| compound | space group | functional | result |
|---|---|---|---|
| barium manganese niobate | P3̄m1 | HSE | Λ at κ_cum/κL = 0.5 (HSE06 phonon BTE, 300 K) 7.4 nm; 4ph share of the total scattering rate of heat-carrying phonons at 300 K (HSE06 phonon BTE) 11.0 %; bulk-normalised phonon thermal conductivity κph/κph,bulk at grain size d = 50 nm and T = 300 K (HSE06) 75.4 % |
| chromium orthovanadate-III | - | HSE | Λ at κ_cum/κL = 0.5 (HSE06 phonon BTE, 300 K) 74.7 nm; 4ph share of the total scattering rate of heat-carrying phonons at 300 K (HSE06 phonon BTE) 3.2 %; bulk-normalised phonon thermal conductivity κph/κph,bulk at grain size d = 50 nm and T = 300 K (HSE06) 42.2 % |
| nickel orthotellurate | R3 | HSE | Λ at κ_cum/κL = 0.5 (HSE06 phonon BTE, 300 K) 59.4 nm; 4ph share of the total scattering rate of heat-carrying phonons at 300 K (HSE06 phonon BTE) 3.6 % |